Crystal	Symmetry	System	Functional	Remark	Result
N on O's site with added H near the interface of amorphous Al2O3 on β-Ga2O3(-201)	-	depth 3.3 Å in β-Ga$_{2}$O$_{3}$ (from interface 1)	HISS	one site in one model; the passivant doesn't stay bonded at the defect; the same calculation in HSE06 missed its lab check	E(+3/+2) − E$_{V}$(β-Ga$_{2}$O$_{3}$) 1.86 eV; E(+3/0) − E$_{V}$(β-Ga$_{2}$O$_{3}$) 1.85 eV
alpha-Ga$_{2}$O$_{3}$	-	Mg-on-Ga substitution, +1 charge state, 1 × 10²⁰ defects per cm³, excluding scattering by free carriers, isotropic average	PBEsol (partly with r2SCAN force constants) + T-matrix and Boltzmann transport	the same calculation in r2SCAN missed its lab check on dopants that give free carriers; the defect's scattering is probably a little low	suppression of the phonon thermal conductivity at room temperature 14 %; additional thermal resistivity at room temperature 11 m K/kW
β-Si$_{3}$N$_{4}$(0001) with 6.0 NH$_{2}$/nm² and 6.0 NH/nm²	-	band of the bend of NH bonded to two Si (mixed with the antisymmetric Si-N stretch of NH bonded to two Si; the 2nd highest in wavenumber of 3 such; one mode per cell) at the reacting site after the step N-H* + HfBr4 → N-HfBr3* + HBr, simulation cell of 1.5 nm²	DFT-PBEsol	not checked against measurements; the product may have lower forms; rough, from few k-points	in-plane infrared intensity I$_{x}$ + I$_{y}$ per cell 250 km/mol
gaseous GaCp3⁻	-	doublet, anion of: tris(cyclopentadienyl)gallium	ωB97X-D3(BJ)	-	Ga partial atomic charge (Hirshfeld) 0.33 e; Hirshfeld group charge q(Cp) per ligand -0.44 e; Hirshfeld N$_{α}$ − N$_{β}$ for the Ga atom 0.56; Hirshfeld spin population on each cyclopentadienyl ligand 0.15
non-crystalline Ga-Zn oxide of metal composition Ga:Zn = 2:1	-	Ga atom (bonded to 4 O at 1.80 to 1.90 Å), pristine, quenched model 7	HSE06 on r2SCAN geometries	such values missed their lab check; a learned potential made the glass	⁷¹Ga NMR quadrupolar coupling parameter C_Q -13.8 MHz
a-SiO$_{2}$ functionalized with OH at 4.1 groups/nm²	-	surface O atom (bonded to Si, and to Ru of the adsorbate; 1.1 Å below the adsorbate-free surface's top heavy atom; one of 2 alike) beside the adsorbed product of the step O-H* + O-Ru(EtCp)* → (O)2Ru* + EtCpH (earlier: Ru(EtCp)(dmpd) binds at O-H and loses dmpd as Hdmpd; dmpd = 2,4-dimethylpentadienyl), surface coverage 0.69 nm⁻²	PBEsol ΔSCF on r2SCAN+rVV10 geometries	its lab check passed, but had no case like this; one small patch, and a learned potential made the glass; the surface is metastable, as it has a lower form; the product may have lower forms	O 1s core ionization energy (relative to the vacuum level of the surface with no adsorbate, calibrated using one experimental peak) 536.76 eV; O 1s relative binding energy (substrate line set to zero) -1.40 eV
baddeleyite (ZrO$_{2}$)	-	Ti-on-Zr substitution paired with a C-on-O substitution, charge +1, spin 1/2, on the O site with 3 Zr at a mean 2.09 Å, about C1 symmetry, nucleus: O with 3 Zr at 2.04 to 2.15 Å, 2.85 Å from the atom with the most spin	hybrid DFT (HSE06)	this charge is never the stable one	¹⁷O A$_{iso}$ -14.3 MHz; anisotropic part b of the ¹⁷O hyperfine interaction (A∥ = a$_{iso}$ + 2b) -4.37 MHz; e²qQ/h for ¹⁷O 0.70 MHz; quadrupole asymmetry parameter 0.82; net spin within the atom's Voronoi cell 0.033 electrons; l = 0 projected spin population in the atom's PAW sphere 0.002 electrons
Ti	P63/mmc	Sc migration by the vacancy mechanism, on Ti's site, paired with a vacancy of Ti	PBEsol on r2SCAN geometries	not checked against measurements; a structure wasn't relaxed in its final electronic state	migration barrier in all three dimensions 0.57 eV; E$_{saddle}$,max (solute hops) − E$_{min}$ (solute–vacancy pair) 0.23 eV; impurity–vacancy binding energy (positive if attractive) 0.16 eV
fluorine transfer to the surface (MoF$_{5}$* → MoF$_{4}$* + F*) on Si-terminated Mo$_{3}$Si(110) with an initial Si adatom density of 8.9 nm⁻²	-	A = 1.35 nm²	RPBE//rev-vdW-DF2	-	forward barrier E$_{a}$,fwd, referenced to the adsorbed reactant 0.13 eV; transition-state energy referenced to the vapour-phase reactant -0.63 eV; ΔE$_{a}$,app (covered − clean), with gas-phase reference states 0.73 eV
Si0.5Ge0.5(100)-(2×1), with one F on each dimer atom	-	etch step F2(g) → F (on a further Si and a further Ge) + F (on the site's own Ge), with the surface's Si-Ge parted (the first reaction of F2 near the Ge-Ge back bond of (*Ge)GeF3; once the site has reacted with 2 F2), 1.22 nm² cell	r2SCAN+rVV10	not checked against measurements; one random arrangement of the alloy	initial-state adsorption energy E$_{ads}$ (negative values indicate binding) -0.16 eV; reaction energy relative to the separated reactants -6.15 eV
gaseous Nb(O)H3	-	name: trihydridooxoniobium	binary-encounter-Bethe (BEB) theory on G0W0 levels//ωB97X-D3(BJ)	not checked against measurements	total electron ionization cross section at 12 eV 0.0587 Å²; total electron ionization cross section at 15 eV 1.17 Å²; total electron ionization cross section at 20 eV 3.12 Å²; total electron ionization cross section at 30 eV 5.46 Å²; total electron ionization cross section at 50 eV 7.20 Å²; total electron ionization cross section at 70 eV 7.60 Å²
cubic diamond (C)	-	N substitutional paired with a Mg substitutional, charge 0, spin 1/2, about Cs symmetry, nucleus: C with 4 C at 1.49 to 1.56 Å and 1 Mg at 2.53 Å, 1.49 Å from the atom with the most spin, mean of 2 alike	DD-PBE0 on HSE06 geometries	-	isotropic HFCC for ¹³C -15.4 MHz; anisotropic ¹³C HFC A$_{aniso}$ (A∥ = A$_{iso}$ + 2A_aniso) 2.18 MHz; net spin within the atom's Voronoi cell 0.007 electrons
alpha-CaF$_{2}$	-	interstitial Hf atom, in the most stable geometry along its diffusion pathway	DFT (r2SCAN)	a rival form or path lies close; not checked against measurements	relaxation volume for q = +2, E$_{F}$ at the VBM 22.9 Å³; relaxation volume in charge state +2 with the Fermi level at the conduction band minimum 44.4 Å³
polar orthorhombic (Pca21) Hf0.75Zr0.25O2 with Sc on 12.5% of the cation sites and compensating vacancies on 3.12% of the O sites	-	stress-free, one quasi-random Hf21Zr7Sc4O62 cell	HSE06 on r2SCAN+rVV10 geometries	not checked against measurements	theoretical band-gap energy (counting any defect levels) 5.40 eV
additional platinum atom in the amorphous HfO$_{2}$ matrix	-	q = +2, ensemble mean over amorphous models, lowest-energy site in each	DFT (r2SCAN)	this method missed its lab check; a learned potential made the glass	distance from Pt to its nearest neighbor 1.97 angstrom
p-OSG (SiCOH) with 2 CH3 per 3 Si (cell composition Si$_{27}$C$_{18}$O$_{45}$H$_{54}$)	-	reaction Si-CH3 + HBr → Si-Br + CH4 of one molecule with one Si-CH3 bond, bond length 1.84 Å, one bond selected for a low transition-state energy, attacked Si (CN: 3 O, 1 C), leaving C (CN: 3 H, 1 Si) at 111°, 111° and 111° to the Si–C bond, before the molecule comes in	r2SCAN+rVV10	the glass is a bond-switching model	atoms-in-molecules (AIM) charge on the Si undergoing attack 3.16 e; AIM charge on the departing carbon atom -0.73 e